First-principles data

intermetallic FeGa (space group R-3m), Fe-site Au (Au_Fe) (site 1 of 3), 1 in 13 by DFT-r2SCAN -> average DOS within approximately ±0.4 eV of the Fermi level 0.447 states/eV per atom, near-EF spin polarization -54.46 %, total magnetic moment per cell 28.22 μ_B, maximum site-projected spin moment 2.690 μ_B
Hg6Mg2SeSTe6 (space group Pm) by DFT-PBEsol -> formation energy referenced to the R3m phases of MgHg3SeTe3 and MgHg3STe3 -0.981 meV per atom
yttrium iridium oxide Y2Ir2O7 (space group Fd-3m) by DFT-HSE06 -> average DOS within approximately ±0.4 eV of the Fermi level 0.336 states/eV per atom
barium gold silicide BaAu2Si (space group I41/amd), (110) slab, 9.4 Å film by WC (remark: doubtful: it includes the strain energy of another functional's geometry) -> surface energy σ 0.45 J/m^2
Ag2Cr2SbS6 (space group C2/m), (010) slab, 16.1 Å film by DFT-HSE06 -> total magnetic moment per atom 0.45 Bohr magnetons per atom
cesium scandium cadmium chloride CsScCdCl6 (space group P312), neutral Cd-on-Cl antisite defect (Cd_Cl), 27-atom cell by DFT-HSE06 -> calculated widest gap in the density of states around EF 1.995 eV, calculated energy gap between occupied and unoccupied states 1.103 eV, total magnetic moment per cell 1 μ_B, maximum site-projected spin moment 0.180 μ_B
Pb2CdSn2SeTe4 (space group Amm2) by vdW-DF -> calculated bandgap 0.00 eV
intermetallic Y4RuIr (space group C2/c), Y-site Ta (Ta_Y) (12-fold site), 1 in 16 by DFT-HSE06 -> substitution energy 1.16 eV